DFT results

Within DFT-PBEsol, a slab model of the (100) surface of Pt2Al (about 11 Å thick, with Au for the outermost Pt) is found to have a density of states within about 0.2 eV of the Fermi level of 0.434 states/eV per atom.

Within HSE03, half-Heusler TmAuSn is found to have a density of states within about 0.2 eV of the Fermi level of 2.861 states/eV per atom, a spin polarisation near the Fermi level of -93.31 % and a largest spin moment on one atom of 1.714 μB.

Within DFT-HSE06, the orthorhombic NbW2 (100) surface (Cmmm) (8.0 Å film) is found to have a density of states within about 0.2 eV of the Fermi level of 0.646 states/eV per atom.

Within r2SCAN+D3(BJ)-ATM, the (110) surface of ScAu2Zn (Fm-3m) (9.2 Å film) (remark: doubtful) is found to have a density of states within about 0.2 eV of the Fermi level of 0.515 states/eV per atom.

Within DFT-r2SCAN, the tetragonal Rh3Pd (110) surface (P4/mmm) (5.7 Å film) is found to have a density of states within about 0.2 eV of the Fermi level of 1.693 states/eV per atom.

Within DFT-r2SCAN, the monoclinic Pt5Ge (110) surface (C2/m) (13.4 Å film) is found to have a density of states within about 0.2 eV of the Fermi level of 0.807 states/eV per atom.

Within DFT-PBEsol, a slab model of the (100) surface of Fe3Ir (about 8 Å thick ({0001} on the underlying hexagonal axes), with Co for the outermost Fe) (remark: doubtful) is found to have a density of states within about 0.2 eV of the Fermi level of 1.452 states/eV per atom, a spin polarisation near the Fermi level of -7.34 % and a largest spin moment on one atom of 1.276 μB.

Within DFT-PBEsol, the tetragonal BaAg2Zn2 (100) surface (I4/mmm) (7.1 Å film) (remark: doubtful) is found to have a density of states within about 0.2 eV of the Fermi level of 0.410 states/eV per atom.